Simulation summary

formula & symmetry & functional & result \\
\hline
CsLi$_{6}$IrO$_{6}$ & R-3m & r²SCAN & energy offset ΔE to the next same-spin valence band 0.32 eV \\
Na$_{4}$(O$_{2}$)F$_{5}$ & C2/m & r²SCAN & energy offset ΔE to the next same-spin valence band 0.52 eV; magnitude of the VBM offset between spin channels 0.54 eV \\
MnB2I8 & C2/m & r2SCAN+U+rVV10 & energy offset ΔE to the next same-spin valence band 0.18 eV \\
LiCmSe$_{2}$ & I4$_{1}$/amd & r²SCAN & energy offset ΔE to the next same-spin valence band 0.00 eV \\
Rb$_{2}$NiPd$_{3}$F$_{12}$ & C2 & r2SCAN+U & energy offset ΔE to the next same-spin valence band 0.02 eV \\
Cs2VCl5F & I4mm & r2SCAN+U+rVV10 & energy offset ΔE to the next same-spin valence band 0.18 eV \\
Cs$_{2}$TaBr$_{5}$Cl & I4mm & r2SCAN+rVV10 & energy offset ΔE to the next same-spin valence band 2.13 eV \\
TiSiTe$_{3}$ & R-3 & r2SCAN+rVV10 & energy offset ΔE to the next same-spin valence band 0.01 eV \\
K$_{3}$Ce$_{2}$ErS$_{6}$ & C2/m & r2SCAN+rVV10 & energy offset ΔE to the next same-spin valence band 0.00 eV; magnitude of the VBM offset between spin channels 2.05 eV \\
ZnIrSbO$_{6}$ & P4$_{2}$nm & r²SCAN & energy offset ΔE to the next same-spin valence band 0.02 eV \\
K$_{2}$Pa$_{2}$NpSe$_{6}$ & C2/m & r2SCAN+rVV10 & energy offset ΔE to the next same-spin valence band 0.03 eV \\
GdCmZr$_{2}$O$_{7}$ & Imma & r²SCAN & energy offset ΔE to the next same-spin valence band 0.36 eV \\
MgFeGeO$_{4}$ & Imma & r2SCAN+U & energy offset ΔE to the next same-spin valence band 0.00 eV \\
Ca$_{5}$MnO$_{6}$ & C2/m & r2SCAN+U & energy offset ΔE to the next same-spin valence band 0.01 eV \\
Na$_{3}$CaEu$_{2}$BiSb$_{2}$ & Amm2 & r2SCAN+rVV10 & energy offset ΔE to the next same-spin valence band 0.02 eV \\
Na$_{2}$InCrSe$_{4}$ & P2/m & r²SCAN & energy offset ΔE to the next same-spin valence band 0.02 eV \\